Simulation summary

With rev-vdW-DF2, we obtain for additional Cl adatom on Ru(0001) already carrying 5.9 Cl atoms/nm² (1.02 nm² cell) a d_min(Cl–Ru), adsorbate Cl to surface Ru of 2.41 Å.